Simulation summary

U(P2S6)2(100) slab (space group I41/a), terminated by PS over S by r²SCAN+rVV10 → vertical relaxation of surface sulfur (negative towards the centre of the slab) -0.12 Å, vertical relaxation of surface phosphorus (negative towards the centre of the slab) -0.17 Å
divanadium carbide (V2C) (space group Pnma), (100) slab, terminated by V over C by r²SCAN → vertical relaxation of surface vanadium (negative towards the centre of the slab) -0.21 Å
Nd2TeS2 (space group P-3m1), (0001) surface, ending in S over Nd by r²SCAN+rVV10 → vertical relaxation of surface sulfur (negative towards the centre of the slab) 0.13 Å
Ti3N (space group R-3c), (10-10) surface, ending in Ti3N over Ti3N by r²SCAN → vertical relaxation of surface titanium (negative towards the centre of the slab) -0.08 Å, vertical relaxation of surface nitrogen (negative towards the centre of the slab) -0.15 Å